[rev-vdW-DF2] potassium sodium antimonide (KNa2Sb) [No. 225] (remark: doubtful: it includes the strain energy of another functional's geometry): ΔEf = -0.46 eV per atom
[SCAN+rVV10] AtCoO6Ra [No. 149] (remark: doubtful: it includes the strain energy of another functional's geometry): ΔEf = -1.44 eV per atom
[HSE] Zr-Pd-Sn compound ZrPdSn [No. 62] (remark: doubtful: it includes the strain energy of another functional's geometry): ΔEf = -0.82 eV per atom
[r²SCAN] Fe-Cu-Al compound FeCu2Al4 [No. 166]: ΔEf = -0.24 eV per atom
[r²SCAN] post-perovskite CaIrO3: ΔEf = -1.91 eV per atom
[GGA-PBEsol] magnesium zinc oxide (Mg4Zn3O7) [No. 139]: ΔEf = -2.16 eV per atom
[vdW-DF-cx] strontium scandium titanium oxide (Sr2ScTiO6) [No. 225]: ΔEf = -3.36 eV per atom
[PET-OMat-S (machine-learned potential)] Fe-Co-Ni compound FeCo5Ni6 [No. 71]: ΔEf = -0.02 eV per atom
[GGA-PBEsol] SSeSn4Te2 [No. 6]: ΔEf = -0.33 eV per atom
[HSE] yttrium indium selenide (Y4InSe3) [No. 139]: ΔEf = -1.65 eV per atom
[OFR2] AlGa3Mn4Nb4Ru4 [No. 215] (remark: doubtful: it includes the strain energy of another functional's geometry): ΔEf = -0.33 eV per atom
[HSE] zirconium iridium phosphide (Zr2IrP) [No. 11] (remark: doubtful: it includes the strain energy of another functional's geometry): ΔEf = -1.26 eV per atom
[MACE-MPA-0 (machine-learned potential)] O7SeZr5 [No. 160] (remark: doubtful: it relaxed to a cell whose proportions differ from the given one's by over 8%): ΔEf = -2.77 eV per atom
[r²SCAN+SOC] hafnium tantalum silicide (HfTa4Si3) [No. 140] (remark: doubtful: it includes the strain energy of another functional's geometry): ΔEf = -0.58 eV per atom
[PET-MAD-S 1.6 (machine-learned potential)] Ag4AsIn2SbSe8 [No. 8]: ΔEf = -0.28 eV per atom
[RPA@r²SCAN] BrH8IN2 [No. 99]: ΔEf = -0.49 eV per atom